First-principles data

1. PdInO$_2$ [R$\bar{3}$m]: r2SCAN meta-GGA net magnetic moment μ 0.00 μB per atom
2. AcGaO [Cmcm]: r2SCAN+rVV10 net magnetic moment μ 0.00 μB per atom
3. fcc LuH$_3$: r2SCAN meta-GGA net magnetic moment μ 0.00 μB per atom
4. NaInSi2O6 [C2/c]: r2SCAN+rVV10 net magnetic moment μ 0.00 μB per atom
5. BaPd2Al2 [I4/mmm]: DFT (PBEsol) net magnetic moment μ 0.00 μB per atom
6. Rb$_2$Te$_5$ [C2/m]: r2SCAN+rVV10 net magnetic moment μ 0.00 μB per atom
7. LuYCl3 [C2/m]: r2SCAN+rVV10 net magnetic moment μ 0.00 μB per atom
8. Ta2NbRu [Fm-3m]: r2SCAN meta-GGA net magnetic moment μ 0.00 μB per atom
9. ZrPdSn [F-43m]: r2SCAN meta-GGA net magnetic moment μ 0.00 μB per atom
10. ZrBrCl [Pm]: r2SCAN+rVV10 net magnetic moment μ 0.00 μB per atom
11. W$_3$P$_2$Se$_6$F$_6$ [P321]: r2SCAN+rVV10 net magnetic moment μ 0.00 μB per atom
12. RbB$_2$F$_7$ [C2/c]: r2SCAN+rVV10 net magnetic moment μ 0.00 μB per atom
13. Tl$_4$O [P$\bar{3}$m1]: r2SCAN+rVV10 net magnetic moment μ 0.00 μB per atom
14. NaGaSi$_2$ [I$\bar{4}$2d]: DFT (PBE) net magnetic moment μ 0.00 μB per atom
15. Th$_2$Al$_2$C$_3$ [C2/m]: r2SCAN meta-GGA net magnetic moment μ 0.00 μB per atom
16. AcMgSnH [P3m1]: r2SCAN+rVV10 net magnetic moment μ 0.00 μB per atom
17. Sc$_3$Ru$_2$Ag$_3$ [P4/mmm]: r2SCAN meta-GGA net magnetic moment μ 0.00 μB per atom
18. HfZr$_2$Sb$_3$ [Cmcm]: r2SCAN meta-GGA (remark: the magnetic order is undecided) net magnetic moment μ 0.03 μB per atom
19. Sr$_4$Pt$_3$ [P4/mmm]: r2SCAN meta-GGA net magnetic moment μ 0.00 μB per atom
20. NaGaO2 [R-3m]: r2SCAN meta-GGA net magnetic moment μ 0.00 μB per atom
21. Hf$_2$Ta$_3$Re [R$\bar{3}$m]: r2SCAN+rVV10 net magnetic moment μ 0.00 μB per atom
22. NaPdSi [P4/nmm]: r2SCAN meta-GGA net magnetic moment μ 0.00 μB per atom
23. InBr [Cmcm]: r2SCAN meta-GGA net magnetic moment μ 0.00 μB per atom
24. KCaP [Pnma]: r2SCAN+rVV10 net magnetic moment μ 0.00 μB per atom
25. SnCO$_3$ [R3m]: r2SCAN meta-GGA net magnetic moment μ 0.00 μB per atom
26. C40 NbGe$_2$: r2SCAN meta-GGA net magnetic moment μ 0.00 μB per atom
27. PtZnGe [Pnma]: r2SCAN meta-GGA net magnetic moment μ 0.00 μB per atom
28. Ba2CdPtO4 [P4/mmm]: r2SCAN meta-GGA net magnetic moment μ 0.00 μB per atom
29. RhZnH [P4/mmm]: r2SCAN meta-GGA net magnetic moment μ 0.00 μB per atom
30. spinel CuTi$_2$S$_4$ [Fd$\bar{3}$m]: DFT (PBEsol) net magnetic moment μ 0.00 μB per atom
31. Sc$_3$AlB [Pm$\bar{3}$m]: HSE06 hybrid DFT net magnetic moment μ 0.00 μB per atom
32. CaInSn3Sb3 [Pm-3m]: r2SCAN+rVV10 net magnetic moment μ 0.00 μB per atom